Simulation summary

According to GGA-PBEsol, Mg2CdHg2Te5 in C222 has an energy of mixing from Mg2Cd3Te5 and Mg2Hg3Te5 in the I-4m2 structure of 1.682 meV/atom.